DFT results

Task: estimate the ωB97X-D3(BJ) result for the reactant complex of the gas-phase ligand exchange Nb((CH3)3CN)(N(CH3)2)3 + Zn(C2H5)2 → Nb((CH3)3CN)(N(CH3)2)2(C2H5) + Zn(N(CH3)2)(C2H5) (multiplicity = 1).
Answer: Nb-N distance (bond that the reaction breaks) 2.03 Å, Nb-N Mayer bond order (bond that the reaction breaks) 0.73, Zn-C distance (bond that the reaction breaks) 2.00 Å, Zn-C Mayer bond order (bond that the reaction breaks) 1.01, Nb-C distance (bond that the reaction forms) 3.78 Å and Nb-C Mayer bond order (bond that the reaction forms) 0.00

Q: What does ωB97X-D3(BJ) give for the product complex of the gas-phase protolysis Nb((CH3)3CN)(N(CH3)2)3 + CH3CH(CH3)OH → Nb(CH3CH(CH3)O)((CH3)3CN)(N(CH3)2)2 + HN(CH3)2 (multiplicity = 1)?
A: The Nb-N distance (bond that the reaction breaks) is 2.44 Å, the Nb-N Mayer bond order (bond that the reaction breaks) is 0.30, the H-O distance (bond that the reaction breaks) is 2.60 Å, the H-O Mayer bond order (bond that the reaction breaks) is 0.00, the Nb-O distance (bond that the reaction forms) is 1.98 Å and the Nb-O Mayer bond order (bond that the reaction forms) is 0.81.